CaRuNiO6 (P312) | DFT (PBEsol) (remark: without LO-TO splitting) | maximum zone-center phonon frequency (no LO-TO splitting) 690 cm⁻¹
LaYCN2O2 (P3m1), pressurized to 5 GPa | HISS+SOC | average volume per atom 14.6 Å³ per atom
AgPbSeF (P4/nmm) | r2SCAN meta-GGA | lowest zone-center optical phonon frequency (negative if imaginary) 30.96 cm⁻¹ | average high-frequency dielectric constant 8.491 | polarization-averaged long-wavelength refractive index 2.914
MgZnCd2Te4 (Cm), -1.5% (010) biaxial strain | DFT (PBEsol) | lowest zone-center optical phonon frequency (negative if imaginary) 28.42 cm⁻¹
hcp Ir (P6_3/mmc), +2.4% (11-20) biaxial strain | GFN1-xTB (tight binding) (remark: doubtful) | total energy per atom referenced to zero strain -3.699 meV per atom | mean in-plane stress (negative in compression) 1.341 GPa
Al2WO6 (P-31m), pressurized to 10 GPa | DFT (PBEsol) | average volume per atom 9.0 Å³ per atom
Ca2Ru4Ge2AsP (Amm2) | HSEsol | transverse sound velocity vt of the polycrystalline aggregate 3.320 km/s | Debye temperature (elastic) 427.5 K
TiMoCSi (Pmm2) | DFT (PBEsol) (remark: without LO-TO splitting) | maximum zone-center phonon frequency (no LO-TO splitting) 748 cm⁻¹